We ran r²SCAN on YGa₃N₄ in Pm-3m and found that its mean atomic volume is 11.1 Å³ per atom.